DFT results

Ag (Im-3m), +3.6% uniaxial strain along [001], other dimensions held | MACE-MPA-0 (machine-learned potential) | E(ε) − E(0) 5.028 meV per atom | uniaxial stress (tension positive) 2.307 GPa
N (R-3c, rhombohedral), +1.2% shear strain between [1-100] and [11-20] | rev-vdW-DF2 | E(ε) − E(0) 0.036 meV per atom | shearing stress 0.016 GPa
Zr-Co-Li compound Zr<sub>2</sub>Co<sub>2</sub>Li (Immm, orthorhombic), -2% uniaxial strain along [010] | r²SCAN | E(ε) − E(0) 2.828 meV per atom | uniaxial stress (tension positive) -2.709 GPa
chalcopyrite GaCuTe<sub>2</sub>, -1.5% uniaxial strain along [100] | PET-OMat-S (machine-learned potential) | E(ε) − E(0) 0.803 meV per atom | uniaxial stress (tension positive) -0.596 GPa
Ni<sub>8</sub>N (nickel nitride) (Fm-3m, cubic), +0.5% uniaxial strain along [001] | MACE-MPA-0 (machine-learned potential) | E(ε) − E(0) 0.135 meV per atom | uniaxial stress (tension positive) 0.842 GPa
NaNbS<sub>2</sub> (sodium niobium sulfide) (P-6m2, hexagonal), -3% biaxial strain in the (0001) plane | PET-OMat-S (machine-learned potential) | E(ε) − E(0) 19.63 meV per atom | mean in-plane stress σ<sub>∥</sub> (positive = tensile) -5.919 GPa
SiC (P3m1, trigonal), +2% biaxial strain in the (11-20) plane | MACE-MPA-0 (machine-learned potential) | E(ε) − E(0) 13.48 meV per atom | mean in-plane stress σ<sub>∥</sub> (positive = tensile) 9.954 GPa
In<sub>4</sub>GaAs<sub>2</sub>Sb<sub>3</sub> (I-4m2, tetragonal), +1% uniaxial strain along [100] | GGA-PBEsol | E(ε) − E(0) 0.540 meV per atom | uniaxial stress (tension positive) 0.596 GPa
ThCu<sub>2</sub>Sb<sub>2</sub> (thorium copper antimonide) (P-3m1, trigonal), +1.5% biaxial strain in the (0001) plane | SevenNet-l3i5 (machine-learned potential) | E(ε) − E(0) 2.317 meV per atom | mean in-plane stress σ<sub>∥</sub> (positive = tensile) 1.029 GPa
CaPtO3 (Cmcm), +2.25% shear strain between [100] and [010] | r²SCAN | E(ε) − E(0) 1.710 meV per atom | shearing stress 2.111 GPa
Pb<sub>3</sub>SnS<sub>4</sub> (lead tin sulfide) (Pmm2, orthorhombic), +1.2% uniaxial strain along [010] | rev-vdW-DF2 | E(ε) − E(0) 0.674 meV per atom | uniaxial stress (tension positive) 0.737 GPa
Cr-Ir compound CrIr<sub>7</sub> (Fm-3m, cubic), +1.5% biaxial strain in the (111) plane | PET-OMat-S (machine-learned potential) | E(ε) − E(0) 13.43 meV per atom | mean in-plane stress σ<sub>∥</sub> (positive = tensile) 9.732 GPa
Pd-Au-In compound Pd<sub>4</sub>AuIn (C2/m, monoclinic), +1.6% biaxial strain in the (001) plane, other dimensions held | PET-OMAD-S (machine-learned potential) | E(ε) − E(0) 8.685 meV per atom | mean in-plane stress σ<sub>∥</sub> (positive = tensile) 5.393 GPa
C<sub>2</sub>H<sub>6</sub>N<sub>10</sub>O<sub>2</sub> (P-1, triclinic), +2% biaxial strain in the (001) plane | r2SCAN+D4 | E(ε) − E(0) 1.180 meV per atom | mean in-plane stress σ<sub>∥</sub> (positive = tensile) 1.007 GPa
Ga<sub>3</sub>In<sub>3</sub>P<sub>2</sub>As<sub>4</sub> (P3m1, trigonal), +0.8% biaxial strain in the (11-20) plane | r²SCAN | E(ε) − E(0) 1.233 meV per atom | mean in-plane stress σ<sub>∥</sub> (positive = tensile) 1.086 GPa
RuPt2NiAl4 (Cmmm), +2% biaxial strain in the (010) plane, other dimensions held | PET-OMat-S (machine-learned potential) | E(ε) − E(0) 12.24 meV per atom | mean in-plane stress σ<sub>∥</sub> (positive = tensile) 6.794 GPa